Q: What does HSE give for NaSb$_5$O$_8$ (P$\bar{1}$, no. 2)?
A: The net spin moment is 0.00 μ_B/atom.

Task: estimate the r²SCAN result for MgRh$_3$ (Pm$\bar{3}$m, no. 221).
Answer: net spin moment 0.00 μ_B/atom

Q: What does r²SCAN give for CaMg$_4$Ga$_2$ (P4$_2$/mnm, no. 136)?
A: The net spin moment is 0.00 μ_B/atom.

Q: What does r²SCAN give for Ni$_7$GaSi$_{16}$ (Fm$\bar{3}$m, no. 225)?
A: The net spin moment is 0.00 μ_B/atom.

Task: estimate the r²SCAN result for ordered GeSe$_{0.8}$S$_{0.2}$ (C2/m, no. 12).
Answer: net spin moment 0.00 μ_B/atom

Task: estimate the r²SCAN result for Hf$_2$OsRh (Fm$\bar{3}$m, no. 225).
Answer: net spin moment 0.00 μ_B/atom

Q: What does r²SCAN give for LiBaLuS$_3$ (C2/m, no. 12)?
A: The net spin moment is 0.00 μ_B/atom.

Q: What does r²SCAN+rVV10 give for NbMoSe4 (Pmmn)?
A: The net spin moment is 0.00 μ_B/atom.